r²SCAN run on NbSi2 [P6222], Cr migration by the vacancy mechanism, on Nb's site, paired with a vacancy of Nb finished: Bader charge of Cr (at the transition state) = 0.33 e, magnetic moment of Cr (at the transition state) = 1.31 μB, relaxation volume (at the transition state) = -0.9 Å³, shortest Cr-Si distance (at the transition state) = 2.22 Å, shortest Cr-Nb distance (at the transition state) = 2.81 Å
r²SCAN run on TaSi2 [P6222], Cr_{i} migration finished: Bader charge of Cr (in the lowest state) = -0.59 e, magnetic moment of Cr (in the lowest state) = 0 μB, relaxation volume (in the lowest state) = 16.8 Å³, shortest Cr-Si distance (in the lowest state) = 2.14 Å, shortest Cr-Ta distance (in the lowest state) = 2.59 Å